At the DFT (PBEsol) level, the (001) surface of Mn2Fe (space group C2/c) (5.9 Å film) (remark: doubtful) shows a density of states within about 0.2 eV of the Fermi energy of 1.828 states/eV per atom.
At the r²SCAN+SOC level, a neutral W-on-Al antisite (site 1 of 2) in tungsten aluminum nitride (WAlN2) (space group P3m1) (32-atom supercell, elemental reference states) (remark: doubtful: it includes the strain energy of another functional's geometry) shows a formation energy E_f of 2.78 eV.
According to MACE-MPA-0 (machine-learned potential), lanthanum yttrium bismuth antimonide (La3Y2Bi4Sb) (space group Imm2) has an average volume per atom of 34.7 Å^3/atom.
At the OFR2 level, a Cr substitutional on Mn in W-Mn compound WMn2 (space group Fd-3m) (site fraction 1/16) (remark: doubtful: it includes the strain energy of another functional's geometry) shows a substitution energy of 0.25 eV.
At the SCAN+rVV10 level, the Au2SrSiSe4(100) surface (space group I222) (film thickness 6.6 Å) shows a valence band maximum below the vacuum level of 5.82 eV.
According to MS1, a W substitutional on In in Nb-In compound Nb3In (space group Pm-3n) (site fraction 1/8) has a density of states within about 0.4 eV of the Fermi energy of 1.119 states/eV per atom.
According to hybrid DFT (HSE06), a Zn substitutional on Al (site 2 of 3) in indium aluminum arsenide (In5Al3As8) (space group Cm) (site fraction 1/6) (remark: doubtful: it includes the strain energy of another functional's geometry) has a substitution energy of 1.37 eV.
At the DFT (r2SCAN) level, the (010) facet of Ta-W compound Ta5W (space group Cmmm) (film thickness 6.9 Å) shows a density of states within about 0.2 eV of the Fermi energy of 1.176 states/eV per atom.
According to r²SCAN+D3(BJ), a Nb substitutional on Ge in magnesium orthogermanate (space group Imma) (site fraction 1/4) (remark: doubtful: differences from other cells or methods may come from unequal k-meshes, smearings or other settings) has a maximum site-projected spin moment of 0.518 Bohr magnetons.
According to PET-OMat-S (machine-learned potential), the Ba-Au-In-Sn compound BaAu2InSn (space group I-4m2) has a frequency of the lowest Γ-point optical mode (negative values denote imaginary frequencies) of 41.78 1/cm.
According to DFT (r2SCAN), a neutral Sc-site vacancy in Sc-Hf-Pt compound ScHf2Pt2 (space group P4/mbm) (calculated in a cell of 30 atoms) has a density of states within about 0.4 eV of the Fermi energy of 0.770 states/eV per atom.
At the PBEsol+DMFT level, Au substituting for Ni in hcp Ni (space group P63/mmc) (1 in 36) shows a maximum dynamically screened moment of a d shell in the paramagnetic state of 0.350 Bohr magnetons and a max. d-shell μ_inst of 1.044 Bohr magnetons.
At the DFT (PBEsol) level, a neutral native Al interstitial in indium gallium aluminum phosphide (In2GaAlP4) (space group Pc) (32-atom supercell, elemental reference states) shows a formation energy E_f of 2.74 eV.
At the PBEsol+DMFT level, NbI3Br (space group C2/m) shows a maximum dynamically screened moment of a d shell in the paramagnetic state of 0.000 Bohr magnetons and a max. d-shell μ_inst of 1.633 Bohr magnetons.
At the DFT (PBEsol) level, the (100) facet of Mn-Co compound MnCo3 (space group I4/mmm) (film thickness 3.5 Å) shows a specific surface energy of 2.92 J m-2.
According to HSE03+SOC, the (100) facet of Pt-Cu-Sn compound Pt4CuSn (space group C2/m) (film thickness 8.8 Å) (remark: doubtful: it includes the strain energy of another functional's geometry) has a specific surface energy of 1.41 J m-2.
At the DFT (r2SCAN) level, the (100) surface of Zr2PtGe2 (space group P4/mbm) (6.5 Å film) shows a mean distance to the closest neighbouring atom of 2.648 Å, a slab thickness between the outermost nuclei of 5.530 Å and a separation of the closest pair of atoms of 2.497 Å.
At the optB88-vdW level, the (11-20) facet of barium ruthenium platinum oxide (BaRuPtO6) (space group P312) (film thickness 5.3 Å) shows a maximum site-projected spin moment of 0.825 Bohr magnetons.
At the DFT (r2SCAN) level, the La-Cu-Al compound LaCu2Al3 (space group P6/mmm) shows a density of states within about 0.4 eV of the Fermi energy of 0.292 states/eV per atom.
According to r²SCAN+SOC, a neutral Pd vacancy (next to 4 La and 8 Pd) in LaZrPd6 (space group P4/mmm) (32-atom cell) has a density of states within about 0.4 eV of the Fermi energy of 0.187 states/eV per atom.
At the optB88-vdW level, the (10-10) surface of W6Ag (space group R-3) (10.3 Å film) shows a density of states within about 0.2 eV of the Fermi energy of 0.729 states/eV per atom.
According to r²SCAN+D3(BJ)-ATM, Nb5Se4 (space group I4/m) has a density of states within about 0.4 eV of the Fermi energy of 0.515 states/eV per atom.
At the DFT (PBEsol) level, the Fe-Pd-Bi compound Fe2Pd9Bi (space group P4/mmm) shows a unit-cell parameter a of 3.918 Å and a lattice parameter c of 11.69 Å.
At the HSEsol level, nickel oxide (Ni5O8) (space group R-3m) shows a maximum site-projected spin moment of 1.772 Bohr magnetons.